Computed values

Aurivillius-phase strontium bismuth tantalate (Cmc21), Al(Sr), in the growth that favours it most, with chemical potentials relative to the elements of -4.91 eV for Al and -5.01 eV for Sr by r2SCAN with HSE06 band edges (remark: not checked against measurements) → defect formation energy at the valence band maximum (q = +1) -0.13 eV, defect formation energy with E_F halfway between the VBM and CBM 1.76 eV
trigonal yttrium oxyfluoride, K(Y), in the growth that favours it most, with chemical potentials relative to the elements of -2.36 eV for K and -8.04 eV for Y by r2SCAN with HSE06 band edges (remark: not checked against measurements) → defect formation energy at the valence band maximum (q = +2) 2.56 eV, defect formation energy at the valence band maximum (q = +1) 3.17 eV, defect formation energy at the valence band maximum (q = 0) 4.50 eV, defect formation energy at the valence band maximum (q = -1) 5.70 eV, defect formation energy at the valence band maximum (q = -2) 7.28 eV, defect formation energy with E_F halfway between the VBM and CBM 0.64 eV
Al4 As1 Sb3 (P-43m), P(i), an ordered alloy, in the growth that favours it most, with chemical potentials relative to the elements of -0.98 eV for P by r2SCAN+rVV10 with HSE06 band edges (remark: a lower state may be missing; not checked against measurements) → defect formation energy at the valence band maximum (q = +2) 2.46 eV, defect formation energy at the valence band maximum (q = +1) 2.61 eV, defect formation energy at the valence band maximum (q = 0) 3.26 eV, defect formation energy at the valence band maximum (q = -1) 3.84 eV, defect formation energy with E_F halfway between the VBM and CBM 3.13 eV
Al7 N8 Sc1 (Cm), Br(N), an ordered alloy, on the 2a site with 4 Al neighbours at a mean 1.94 Å, with the pure elements as reservoirs by HSE (remark: not converged with the cell's size; not checked against measurements) → defect formation energy at the valence band maximum (q = -1) 13.24 eV